Simulation summary

At the DFT-HSE06 level, AgCd2AlS4 (I-42m) shows a mean electron mass of 0.21 m_e.
According to rev-vdW-DF2, Pb6SeS2Br6 (C2/m) has a mean electron mass of 0.28 m_e.
At the DFT-r2SCAN level, CaNb2O6 (C2/m) shows a mean electron mass of 1.22 m_e.
At the DFT-PBEsol level, MgZnSc4Se8 (F-43m) shows a mean electron mass of 0.25 m_e.
At the MVS level, SrPbScBiO6 (R3) shows a mean electron mass of 0.65 m_e.
According to rVV10, a sheet of SiSbSe3 (R-3) (1 layer) has a mean electron mass of 0.15 m_e.
According to DFT-HSE06, CsRbAg2SSe (Pm) has a mean electron mass of 0.46 m_e.
At the r²SCAN+D3(BJ) level, an isolated sheet of In4Se3S (Pm) (layer count 1) shows a mean electron mass of 0.21 m_e.
According to r²SCAN+D3(BJ)-ATM, MgCdSeTe (Cc) has a mean electron mass of 0.17 m_e.
According to DFT (LDA), an isolated sheet of ScBi2SbSe6 (Cm) (2 layers thick) has a mean electron mass of 0.22 m_e.
At the N12 level, Tl2Cu2HfS4 (C2/m) (remark: doubtful) shows a mean electron mass of 0.46 m_e.
At the HISS level, Cs2PdTe2 (Immm) shows a mean electron mass of 0.60 m_e.
At the HLE16 level, Sb4STe5 (C2/m) shows a mean electron mass of 0.16 m_e.
At the rVV10 level, an isolated sheet of CaZnAsCl (R-3m) (2 layers thick) shows a mean electron mass of 0.08 m_e.
According to DFT (LDA), CuAg2InTiSe4 (P-42m) has a mean electron mass of 0.63 m_e.
According to HSE06+D3(BJ), a sheet of SbTeCl (P3m1) (2 layers) has a mean electron mass of 0.17 m_e.
At the r²SCAN+rVV10 level, a sheet of 2H-SnS2 (P-3m1) (1 layer) shows a mean electron mass of 0.37 m_e.
At the DFT-r2SCAN level, Al2InGaTeSeS2 (Pm) shows a mean electron mass of 0.69 m_e.
At the HISS level, LaLu3Al4O12 (Im-3m) shows a mean electron mass of 0.45 m_e.
At the DFT-r2SCAN level, Ti2Ni2GaBi (I-42d) shows a mean electron mass of 0.81 m_e.
At the r²SCAN+D3(BJ) level, an isolated sheet of GaAlS3 (Cmc2_1) (2 layers thick) shows a mean electron mass of 0.35 m_e.
At the SOGGA level, Ti3Pt2NiGe3 (P3m1) shows a mean electron mass of 1.84 m_e.
At the DFT-r2SCAN level, LaSiO3F (P-62m) shows a mean electron mass of 0.53 m_e.
At the HSE12 level, Mg2Ge2SbAs2P (C2) shows a mean electron mass of 0.16 m_e.
According to DFT-r2SCAN, Cu2CdSiS2Se2 (Fmm2) has a mean electron mass of 0.17 m_e.
According to DFT-r2SCAN, InGa4Sb5 (I-4) has a mean electron mass of 0.02 m_e.
According to WC, AuAlS2 (R-3m) has a mean electron mass of 0.30 m_e.
At the EV93 level, an isolated sheet of MgTeMoO6 (P2_12_12) (2 layers thick) shows a mean electron mass of 1.26 m_e.
At the HSE06+D3(BJ) level, a sheet of TeAsCl (P63mc) (1 layer) shows a mean electron mass of 0.17 m_e.
At the r²SCAN+SOC level, Cs2GeBr6 (Fm-3m) shows a mean electron mass of 0.52 m_e.
According to r²SCAN+D3(BJ), a sheet of InSbS3 (C2/m) (2 layers) has a mean electron mass of 0.48 m_e.
According to DFT-PBEsol, MgZn2Al3Sb3Te3 (Cm) has a mean electron mass of 0.10 m_e.